Calculated properties

aluminium oxide (space group R-3c), corundum-type structure, in shear on (0001) along [1-100], other stresses relaxed by r²SCAN -> minimum Al–O distance at maximum stress among atoms that are neighbors in the unstrained crystal 1.81 Å, d_max(Al–O) at peak stress over pairs that are neighbors at zero strain 2.32 Å